Computed values

1. NbW3S3Se5 in Cm, -1% uniaxial deformation along [001]: GFN1-xTB (tight binding) volume 17.7 Å³/atom
2. NaZn2 in Fd-3m, external pressure of 2.5 GPa: PET-OMat-S (machine-learned potential) volume 17.9 Å³/atom
3. ZrTi2NbSi8 in Pm, +2% uniaxial strain along [100]: PET-OMAD-S (machine-learned potential) volume 14.8 Å³/atom
4. BaAg2Pb in R-3m, -3% uniaxial deformation along [0001]: PET-OMat-S (machine-learned potential) volume 30.2 Å³/atom